Simulation summary

DD-r2SCAN gives tungsten incorporated on the aluminum sublattice in α-Al2O3 (most stable geometry for each charge state) (remark: not checked against measurements) a defect relaxation volume in charge state +1 at EF = E_VBM of 8.8 Å³ and an Ω_rel for q = +1 with EF at the conduction-band minimum of 16.8 Å³.

r2SCAN+rVV10 predicts that zinc and hafnium co-doped AlN, hexagonal BN-like polymorph with planarity enforced, 12.5% and 12.5% of cation sites respectively (cell and ions relaxed to zero stress, single Al36Zn6Hf6N48 SQS cell) (remark: not checked against measurements) has an energy difference from the wurtzite phase, E − E_wurtzite of 164.7 meV per formula unit.